First-principles data

monoclinic TaNb3AsP3 (Cm) was studied in SOGGA, where its average DOS within approximately ±0.4 eV of the Fermi level equals 0.226 states/eV per atom and its Nb4AsP3–Ta4AsP3 mixing energy (Cm endmembers as reference) equals -0.037 meV per atom.

Within TM, AlSnSe2 (I4/mcm) is found to have an average DOS within approximately ±0.4 eV of the Fermi level of 0.296 states/eV per atom.